DFT results

r2SCAN meta-GGA run on Fe₂RbS₃ (No. 63) finished: largest sphere-integrated spin magnetic moment = 3.09 μB, total energy of the lowest non-AM ordering minus that of the lowest AM ordering = -2.5 meV per magnetic atom